First-principles data

LaRuIrAsP in C222$_{1}$
functional: r2SCAN+SOC
remark: doubtful: the cell and its end members may not have kept one structure
ΔE$_{mix}$ vs. I-4m2 LaRuIrAs$_{2}$ and I-4m2 LaRuIrP$_{2}$: -3.270 meV/atom

GdPt2Ge2 in P4/nmm, neutral Pt vacancy (4-fold site), 30-atom cell, from the pure elements
functional: DFT (r2SCAN)
remark: doubtful: it includes the strain energy of another functional's geometry
ΔE$_{f}$: 1.26 eV

CaPdBi in F-43m, (110) surface plane, slab thickness = 11.8 Å
functional: MS-PBEl
remark: doubtful: it includes the strain energy of another functional's geometry
surface energy per unit area: 0.67 J/m2

CaMgAu2, (10-10) film, about 9 Å thick (on the ordered crystal's own axes), with Pd for the outermost Au
functional: DFT-PBEsol
average distance from each atom to its closest neighbor: 2.732 Å
thickness excluding van der Waals radii: 7.831 Å
nearest-neighbour separation between a substitutional atom and the host film: 2.514 Å